First-principles data

CaZn5O6 (space group P3m1, no. 156)
functional: PBEsol+D3
remark: doubtful: it includes the strain energy of another functional's geometry
heat of formation: -1.7 eV atom⁻¹

FeNi9Cu2 (space group P4/mmm)
functional: SOGGA
remark: doubtful: it includes the strain energy of another functional's geometry
heat of formation: 0.0 eV atom⁻¹

Hf3Pt2FeAl3 (space group P-62m, no. 189)
functional: PBEsol
heat of formation: -0.8 eV atom⁻¹

Hf3Sc3Ru4Ir2 (space group P4/mmm, no. 123)
functional: SevenNet-l3i5 (machine-learned potential)
heat of formation: -0.9 eV atom⁻¹